formula & space group & system & theory & remark & result \\
\hline
AlN(0001) with 0.75 ML NH$_2$ and 0.25 ML NH$_3$ on top Al sites & - & one impact of a neutral 50 eV Ar atom, incident along the normal, on a line that passes 0.88 Å from H 0.5 Å above the top and 0.77 Å from H 0.3 Å above the top, slab at 0 K & r2SCAN+rVV10 on r2SCAN geometries & not checked against measurements; a longer run might end differently; one trajectory, not a mean & residual energy change ΔE (relaxed slab and departed species at rest minus unperturbed slab and free projectile) 7.51 eV \\
amorphous HfO2 on amorphous In2O3 & - & O vacancy with added N (charge +4; spin moment 1 μB; 0.3 Å into the amorphous In2O3 from the interface; nearest its centre are N at 0.0 Å, O at 1.3 Å and O at 1.4 Å) in a stack & PBEsol on HSE06 geometries & atoms' shifts narrowly missed their lab check; one small model of the interface; includes a wider rearrangement of the stack; atoms move off their sites & defect-induced O 1s BE shift in the initial-state approximation (one atom, 3.6 Å from the defect center) 0.63 eV; defect-induced O 1s BE shift in the initial-state approximation (one atom, 3.7 Å from the defect center) 0.80 eV; defect-induced In 3d BE shift in the initial-state approximation (one atom, 3.8 Å from the defect center) 0.33 eV \\
gas-phase ion-pair formation e⁻ + Co(NH2)(cod) → Co(NH2)⁻ + cod⁺ + e⁻ & - & cod: 1,5-cyclooctadiene & r2SCAN-D4//ωB97X-D3(BJ) & not checked against measurements & thermodynamic threshold (T = 0 K) 9.72 eV \\
thermal ALD of CuAl2 on Al/Cu-terminated θ-CuAl2(101) from Cu(hfac)(vtms), then AlI3, then H2 & - & doses: 10 Pa for 2 s then 100 Pa for 10 s then 100 Pa for 10 s, with 5 s purges, hfac: hexafluoroacetylacetonate, vtms: vinyltrimethylsilane, SiC5H12 & a mean-field microkinetic model on optB88-vdW//rev-vdW-DF2 (worse than guessing on published processes) & this model missed its lab check; the precursor already loosens a ligand as it lands; the model has no sink for the precursor's carbon, so any that stays limits growth; saturation is unsure, as dense layers rebuild the surface; no growth of CuAl2, with solid AlF3 favoured; that may be false, as this functional puts deposition too far uphill & net growth per cycle of aluminum at a deposition temperature of 100 °C 0.00 atoms/nm²; net growth per cycle of copper at a deposition temperature of 100 °C 0.00 atoms/nm²; net growth per cycle of aluminum at a deposition temperature of 300 °C -0.049 atoms/nm²; net growth per cycle of copper at a deposition temperature of 300 °C 0.00 atoms/nm² \\
adsorbate-free Ta(110) & - & reaction N2H4 → NHNH2* + H* (dissociative adsorption), periodic surface cell, 1.23 nm² & RPBE//r2SCAN+rVV10 & r2SCAN+rVV10 missed its lab check on barriers & activation barrier relative to the adsorbed state 0.46 eV; E$_{TS}$ − E(separated reactants) -0.48 eV; activation energy of the reverse reaction 2.08 eV \\
freestanding (101)-oriented tetragonal ZrO$_2$ (P42/nmc) thin film with a thickness of 6 cation layers & - & indexed on a 3.6 × 3.6 × 5.2 Å cell, with 2 H2O taken up on each face, doped with 2 N for O and 1 O vacancy per 45 Å² cell, dopants in the outermost cation layer & one-shot HSE06 on r2SCAN+rVV10 orbitals and geometries & the same calculation in r2SCAN+rVV10 missed its lab check & seg. energy w.r.t. film centre (negative = favourable) -1.590 eV per N \\
dehydrated a-SiO$_2$ (strained, exposed Si sites, 1.4 free OH nm⁻²) & - & C atom (bonded to H and 2 C; one of 5 alike) of intact adsorbed SiPh(OMe)3, coverage 0.69 × 10¹⁴ cm⁻² & HSE06 ΔSCF on r2SCAN+rVV10 geometries & its lab check passed, but had no case like this; one small patch, and a learned potential made the glass; the surface is metastable, as it has a lower form; at best metastable, as a reacted form is lower & C 1s BE (vs. E$_{vac}$ of the adsorbate-free surface, one-point calibration to experiment) 290.95 eV \\
interstitial O near the interface of HfO$_2$/SiO$_2$ on Si(001) & - & 0.1 Å into the amorphous SiO2 from interface 2, the first interface of SiO2 with HfO2, bonded to 1 Hf + 1 O + 1 Si at charge 0, bonded to 1 Hf + 1 Si at charge -2, Fermi level at the VBM of Si, against O2 molecules & HISS & one site in one model; its depth differs with its charge; not checked against measurements & formation energy (q = -1) 0.68 eV \\
cristobalite-like germanium diselenide & I-42d, #122 & Pd dopant on a Ge site & hybrid DFT (HSE06) & - & FWHM at 300 K of the luminescence from hole capture by a centre of charge -2 0.31 eV \\
α-Al2O3 & R-3c & N on O's site next to interstitial Cu, charge +2, spin 1, about C1 symmetry, nucleus: Cu with 5 O at 1.93 to 2.01 Å, 1 N at 1.94 Å and 2 Al at 2.26 to 2.28 Å, part of the defect and with the most spin & PBEsol on HSE06 geometries & - & N↑ − N↓ in the atom's Voronoi cell 0.807 electrons \\
H/Rh(100) with 20.9 H atoms nm⁻² adsorbed on the originally clean surface & - & 1.15 nm^2 surface supercell & r2SCAN+rVV10 & its electronic state is in doubt; r2SCAN+rVV10's magnetism here may be an artefact & broken back-bond count per simulation cell 0 \\
amorphous In-Ga-Zn oxide (In:Ga:Zn = 1:4:1) & - & O atom (bonded to 2 Ga and 1 Zn; 3.34 Å from the defect) at an O vacancy (charge 0; the missing O was bonded to 1 In, 1 Ga and 2 Zn; nearest metals Zn at 1.7 Å, In at 1.7 Å, Zn at 1.8 Å, Ga at 2.4 Å and Ga at 3.6 Å) & HSE06 on r2SCAN geometries & such values missed their lab check; a learned potential made the glass; the sign means little, as η is near 1 & ¹⁷O C_Q -3.80 MHz \\
rutile (titania) & - & O-site vacancy paired with a Mg dopant on a Ti site, charge +1, spin 1/2, about C1 symmetry, nucleus: Ti with 6 O at 1.87 to 2.10 Å, 4.54 Å from the atom with the most spin, mean of 2 alike & r2SCAN on HSE06 geometries & this charge is never the stable one & e²qQ/h of ⁴⁷Ti -19.1 MHz; N↑ − N↓ in the atom's Voronoi cell 0.000 electrons \\
rhombohedral perovskite LAO & - & interstitial Mo atom & DFT (r2SCAN) & - & Bader charge of the Mo atom in charge state 0 0.72 e; Bader charge of the Mo atom in charge state -1 0.52 e; Bader charge of the Mo atom in charge state -2 0.13 e \\
interstitial oxygen close to the interface between SiO$_2$ and GaN(1-100) & - & at a depth of 0.7 Å in amorphous SiO$_2$ from interface 1, first shell of 2 Ga + 1 Si for defect charge +2 and 1 Ga + 1 Si for -2 & hybrid DFT (HSE06) & one site in one model; a metastable level; this method missed its lab check; includes rebonding & E$_T$,vert(-1→0) − E$_V$(GaN) 0.38 eV; relaxation energy after the vertical transition from charge -1 to 0 2.73 eV; offset ΔQ of the potential energy minima in the configuration coordinate diagram, 0/-1 7.0 amu^½ Å \\
ZrSiO4 & I41/amd & P on Si's site, charge 0, spin 1/2, about Cs symmetry, nucleus: Zr with 8 O at 2.19 to 2.33 Å, with the most spin & hybrid DFT (HSE06) & this charge is never the stable one & N↑ − N↓ in the atom's Voronoi cell 0.718 electrons; net s-electron spin within the atom's projector augmented-wave sphere 0.062 electrons; integrated p spin density inside the atomic PAW sphere -0.003 electrons; d-projected spin magnetization within the atom's PAW sphere 0.572 electrons; f-projected spin magnetization within the atom's PAW sphere 0.001 electrons \\